Computed values

orthorhombic ZnCdMg2O4 (space group #38), (010) face, 16.0 Å film by GGA-PBE → mean nearest-neighbour (NN) spacing 1.988 Å, geometric slab thickness excluding atomic radii 14.94 Å, shortest interatomic distance 1.898 Å
orthorhombic Na2Se3 (space group #36), (110) face, 11.6 Å film by GGA-PBEsol → mean nearest-neighbour (NN) spacing 2.638 Å, geometric slab thickness excluding atomic radii 10.94 Å, shortest interatomic distance 2.383 Å
rhombohedral Pt3Se4S2 (space group #146), two-dimensional (2D) nanosheet, 1 layer by PBE+D3(BJ) → mean nearest-neighbour (NN) spacing 2.456 Å, thickness between the outermost atoms 2.705 Å, a-axis lattice constant 6.315 Å
orthorhombic Ag2Sr (space group #74), (110) face, 6.0 Å film by GGA-PBEsol → mean nearest-neighbour (NN) spacing 2.887 Å, geometric slab thickness excluding atomic radii 5.244 Å, shortest interatomic distance 2.740 Å
orthorhombic MgCa (space group #65), (100) face, 5.9 Å film by GGA-PBE → mean nearest-neighbour (NN) spacing 3.337 Å, geometric slab thickness excluding atomic radii 4.313 Å, shortest interatomic distance 3.152 Å
orthorhombic ordered Zr0.5Ti0.5Si (space group #31), (100) face, 5.6 Å film by GGA-PBE → mean nearest-neighbour (NN) spacing 2.503 Å, geometric slab thickness excluding atomic radii 3.920 Å, shortest interatomic distance 2.395 Å
orthorhombic ordered PtGe0.5Si0.5 (space group #51), (100) face, 7.5 Å film by GGA-PBE → mean nearest-neighbour (NN) spacing 2.471 Å, geometric slab thickness excluding atomic radii 5.300 Å, shortest interatomic distance 2.464 Å
tetragonal ordered ZnS0.2Se0.8 (space group #119), (100) face, 5.9 Å film by GGA-PBEsol → mean nearest-neighbour (NN) spacing 2.363 Å, geometric slab thickness excluding atomic radii 4.310 Å, shortest interatomic distance 2.278 Å
cubic PdSb2 (space group #205), (111) face, 11.2 Å film by GGA-PBEsol → mean nearest-neighbour (NN) spacing 2.665 Å, geometric slab thickness excluding atomic radii 10.12 Å, shortest interatomic distance 2.619 Å
IrPtO4 (space group P-421m), (100) surface, 6.9 Å film by GGA-PBE → mean nearest-neighbour (NN) spacing 1.965 Å, geometric slab thickness excluding atomic radii 6.708 Å, shortest interatomic distance 1.930 Å
MgO, (001) face, 8.5 Å film by GGA-PBE → mean nearest-neighbour (NN) spacing 2.115 Å, geometric slab thickness excluding atomic radii 6.429 Å, shortest interatomic distance 2.105 Å
tetragonal ordered Zr0.25Ti0.75N (space group #123), (110) face, 6.5 Å film by GGA-PBEsol → mean nearest-neighbour (NN) spacing 2.060 Å, geometric slab thickness excluding atomic radii 4.605 Å, shortest interatomic distance 1.954 Å